Calculated properties

* Ba2Zn2SnAs4 [C2/m]: r2SCAN+rVV10 (remark: metallic, and in good metals electrons carry most of the heat) B/G 1.78, longitudinal wave speed cL 3.96 km/s, transverse wave speed cT 2.25 km/s, Debye velocity 2.50 km/s, Debye temperature 253 K, minimum lattice thermal conductivity κ_min 0.55 W/(m K)
* PdPt4 [Immm]: r2SCAN CIELAB lightness L* 90, CIELAB red-green coordinate a* 0.00, CIELAB b* 4, CIELAB chroma C* 4
* Ra3GaN3 [P6_3/m]: r2SCAN+rVV10 formation enthalpy -0.6 eV atom⁻¹
* Ta3NiAl2N [Fd-3m]: r2SCAN unsigned quadrupole coupling constant (QCC) of Ni 4.62 MHz, highest zero-field quadrupole resonance frequency of the Ni nuclei 2.31 MHz, EFG tensor eigenvalue Vzz for Al 0.32 ×10²¹ V/m², asymmetry parameter of the electric field gradient at Al 0.00, unsigned quadrupole coupling constant (QCC) of Al 1.14 MHz, highest zero-field quadrupole resonance frequency of the Al nuclei 0.342 MHz
* Y2ScRh3 [Cmmm]: r2SCAN minimum scandium–rhodium bond distance d_min 2.81 Å, minimum yttrium–rhodium bond distance d_min 2.88 Å
* Sr3Al2Sb4 [C2/m]: r2SCAN+rVV10 mean atomic volume 32 Å^3/atom
* Rb2TiPoSe2 [C2/m]: r2SCAN+rVV10 EFG tensor eigenvalue Vzz for Ti 3.86 ×10²¹ V/m², asymmetry parameter of the electric field gradient at Ti 0.52, unsigned quadrupole coupling constant (QCC) of Ti 23.1 MHz, highest zero-field quadrupole resonance frequency of the Ti nuclei 4.80 MHz, EFG tensor eigenvalue Vzz for Po -13.5 ×10²¹ V/m², asymmetry parameter of the electric field gradient at Po 0.67
* Sr3In4Sn2 [C2/m]: r2SCAN imaginary part of the interband dielectric function at 3 eV 15, imaginary part of the interband dielectric function at 5 eV 4.3
* MgSc2TaN4 [P2/m]: r2SCAN DOS(EF) 0.15 per eV per atom
* RbCaCoCl5 [C2/c]: HSE06 maximum absolute site-projected moment within Co spheres 2.62 Bohr magnetons
* K4Dy3PuS8 [R-3m]: r2SCAN+rVV10 (remark: 4f levels left out) hull distance 1 meV/atom, ρ 4.62 g/cm³, net magnetic moment excluding 4f moments 5 μB per formula unit
* Ba4CrSn3O12 [Im-3m]: r2SCAN+U Cr local moment 1.79 Bohr magnetons
* EuFe2Cl8 [P2/c]: r2SCAN+U+rVV10 Cl 3p-band center vs. VBM (occupied states) -3.68 eV
* LaPtAl4 [Cmcm]: r2SCAN shear modulus G 58.7 GPa, tensile modulus 145 GPa, Poisson ratio (ν) 0.23, ρ 6.25 g/cm³, hydrostatic bulk modulus 90.4 GPa, universal anisotropy 0.19
* Pd3PtBi2 [Immm]: r2SCAN DOS(EF) 0.59 per eV per atom
* Ag5NpS5 [C2/m]: r2SCAN DOS at EF with SOC 0.27 per eV per atom